Computed values

Task: estimate the DFT (r2SCAN) result for the C-Al pair (CSi–AlSi) in Si-I (charge -1, C3v symmetry, local vibrational mode: the highest of 2, 2-fold degenerate).
Answer: kinetic energy distribution (KED) fraction for the C atom in the defect 0.81, squared amplitude of the normalized mass-weighted eigenvector on a Si atom 1.97 Å from the defect C, largest of 3 such values 0.06, kinetic energy fraction of the mode localized on the 2nd largest contributor of the 3 Si neighbors at 1.97 Å from the defect C 0.06 and mode KE fraction on one Si at 1.97 Å from defect C (3rd highest of 3 values) 0.06